EAM (force field) predicts that TaFeNi2 in P4/mmm (remark: without LO-TO splitting) has a highest zone-center phonon of 286 cm⁻¹. MACE-MPA-0 (machine-learned potential) gives In6PtSr in P4/mmm (remark: without LO-TO splitting) a highest zone-center phonon of 173 cm⁻¹. DFT-PBEsol predicts that LaRbO2 in R-3m (remark: without LO-TO splitting) has a highest zone-center phonon of 412 cm⁻¹. AM05 gives InBr in Cmcm (-1.5% biaxial strain in the (010) plane) (remark: without LO-TO splitting) a highest zone-center phonon of 89 cm⁻¹. PET-OMat-S (machine-learned potential) gives FeRuIr4 in P2/m (remark: without LO-TO splitting) a highest zone-center phonon of 249 cm⁻¹. DFT-PBEsol gives Mg2SeTe in P-4m2 (remark: without LO-TO splitting) a highest zone-center phonon of 293 cm⁻¹. DFT-PBEsol gives Ir2PdSi2 in P-3m1 (remark: without LO-TO splitting) a highest zone-center phonon of 360 cm⁻¹. Stillinger-Weber (force field) gives HgZn3Se2Te2 in Amm2 (remark: without LO-TO splitting) a highest zone-center phonon of 305 cm⁻¹. AM05 gives SnRb2H5F in I4mm (remark: without LO-TO splitting) a highest zone-center phonon of 1567 cm⁻¹. SevenNet-l3i5 (machine-learned potential) gives Al3Rh2Ru in P-3m1 (remark: without LO-TO splitting) a highest zone-center phonon of 314 cm⁻¹. PET-MAD-S 1.6 (machine-learned potential) predicts that Ga4In3P6As in Cm (remark: without LO-TO splitting) has a highest zone-center phonon of 363 cm⁻¹. SevenNet-l3i5 (machine-learned potential) predicts that Al4In2As5P in P3m1 (remark: without LO-TO splitting) has a highest zone-center phonon of 355 cm⁻¹. SevenNet-0 (machine-learned potential) predicts that BiCaAsO6 in P312 (remark: without LO-TO splitting) has a highest zone-center phonon of 610 cm⁻¹. SevenNet-0 (machine-learned potential) gives Y2CrNiGe4 in Amm2 (remark: not the ground state; without LO-TO splitting) a highest zone-center phonon of 291 cm⁻¹. PET-OMat-S (machine-learned potential) predicts that CaLa2BaS5 in I4/mcm (remark: without LO-TO splitting) has a highest zone-center phonon of 386 cm⁻¹. SevenNet-l3i5 (machine-learned potential) gives Ga2AuPd in P4/mmm (remark: doubtful: it relaxed to a cell whose proportions differ from the given one's by over 8%; without LO-TO splitting) a highest zone-center phonon of 175 cm⁻¹. PET-OMAD-S (machine-learned potential) gives Pb3ZrPd2 in Fmm2 (remark: without LO-TO splitting) a highest zone-center phonon of 164 cm⁻¹. vdW-DF-C09 gives CF4 in C2/c (at 2 GPa) (remark: without LO-TO splitting) a highest zone-center phonon of 1259 cm⁻¹. MACE-MPA-0 (machine-learned potential) predicts that Co3ZrSc2 in P4/mmm (remark: without LO-TO splitting) has a highest zone-center phonon of 263 cm⁻¹. MACE-MPA-0 (machine-learned potential) gives Co5Cu2Al7 in P4/mmm (remark: without LO-TO splitting) a highest zone-center phonon of 360 cm⁻¹. PET-MAD-S 1.6+D3(BJ) (machine-learned potential) predicts that In2S2Se in R-3m (remark: without LO-TO splitting) has a highest zone-center phonon of 289 cm⁻¹. DFT-PBEsol gives Co3Al4 in I4/mmm (remark: without LO-TO splitting) a highest zone-center phonon of 420 cm⁻¹. MACE-MPA-0 (machine-learned potential) gives cubic perovskite SnCsCl3 (remark: without LO-TO splitting) a highest zone-center phonon of 74 cm⁻¹. MACE-MPA-0 (machine-learned potential) predicts that In2Au5Cu in Pmm2 (remark: without LO-TO splitting) has a highest zone-center phonon of 141 cm⁻¹. PET-OMat-S (machine-learned potential) predicts that Zn3Ni2MgSi2 in P3m1 (remark: without LO-TO splitting) has a highest zone-center phonon of 350 cm⁻¹. DFT (LDA) predicts that COSe in R3m (remark: without LO-TO splitting) has a highest zone-center phonon of 1986 cm⁻¹. PET-MAD-S 1.6 (machine-learned potential) gives Zn4HgS3Se2 in I-4m2 (remark: without LO-TO splitting) a highest zone-center phonon of 309 cm⁻¹. EAM (force field) predicts that Al8AgNiPt2 in P2/m (remark: without LO-TO splitting) has a highest zone-center phonon of 307 cm⁻¹. MACE-MPA-0+D3(BJ) (machine-learned potential) predicts that C5H3Cl2HgI2As in C2/c (remark: without LO-TO splitting) has a highest zone-center phonon of 3087 cm⁻¹. DFT-r2SCAN gives GaGe in F-43m (remark: without LO-TO splitting) a highest zone-center phonon of 198 cm⁻¹. DFT-PBEsol gives NbTi2Ge2 in P4/mbm (remark: without LO-TO splitting) a highest zone-center phonon of 332 cm⁻¹. PET-OMat-S (machine-learned potential) predicts that Cd3SnMgSe5 in R3m (remark: without LO-TO splitting) has a highest zone-center phonon of 242 cm⁻¹.